Computed values

Crystal  Space group  System  Method  N(EF) [states/(eV atom)]
orthorhombic Si2Ti  No. 70  freestanding 0.21 nm (001) film, 1 atomic layer thick, axes chosen so that a < b < c  RPBE on rescaled r²SCAN geometries  0.798